Simulation summary

compound	symmetry	system	method	result
orthorhombic BaIrIn2	Cmcm	(001) slab, 8.1-Å-thick slab	r2SCAN+SOC	electronic DOS in a window of about ±0.2 eV centered on the Fermi energy 0.618 states/eV per atom
orthorhombic ZrMoGe	Pnma	(100) slab, 14.0-Å-thick slab	DFT (PBEsol)	E_surf 2.88 J/m2
monoclinic TaSi2C3	Cm	W_Ta (site 2 of 2), substitution level 1/6	DFT-LDA	electronic DOS in a window of about ±0.4 eV centered on the Fermi energy 0.265 states/eV per atom
orthorhombic ordered CsAu2As0.5P0.5	Amm2	-	N12	E_f -0.31 eV/atom